DFT results

formula & space group & method & net moment [μB per atom] \\
\hline
Ba$_3$OSi & C2/m & r²SCAN+rVV10 & 0.00 \\
Br$_{10}$La$_6$Rh & P$\bar{1}$ & r²SCAN+rVV10 & 0.00 \\
Se$_4$Zr$_3$ & C2/m & DFT-r2SCAN & 0.00 \\
AgCaLa & I4mm & DFT-r2SCAN & 0.00 \\
CaNi$_2$O$_{10}$P$_2$ & Fddd & r²SCAN+U & 0.13 \\
BaLa2Ir & R3m & DFT-r2SCAN & 0.00 \\
AgBa$_3$Mg & Cmcm & DFT-r2SCAN & 0.00 \\
MgSb$_2$Y & P4/nmm & r²SCAN+rVV10 & 0.00 \\
bcc Nb & - & r²SCANh & 0.00 \\
Ba3Sr2Ag2 & C2/m & DFT-r2SCAN & 0.00 \\
Ba$_3$Pt & Cmmm & r²SCAN+rVV10 & 0.00 \\
Al$_2$FeRu & I4/mmm & DFT-r2SCAN & 0.00 \\
BiCsF$_6$K & P$\bar{3}$1c & DFT-r2SCAN & 0.00 \\
CeScH2Br4 & P-6m2 & r²SCAN+rVV10 & 0.12 \\
Sr2Cu & Pnma & r²SCAN+rVV10 & 0.00 \\
Ba$_6$S$_4$Te & Cmcm & r²SCAN+rVV10 & 0.00 \\
Cl$_6$MnPbTl & P1 & r²SCAN+U+rVV10 & 0.44 \\
La4C2S & C2/m & r²SCAN+rVV10 & 0.00 \\
AgO$_6$SeTe & C2/c & DFT-r2SCAN & 0.00 \\
SrLa3Ti4O12 & P1 & r²SCAN+U & 0.00 \\
VFePd14 & P4/mmm & DFT-r2SCAN & 0.28 \\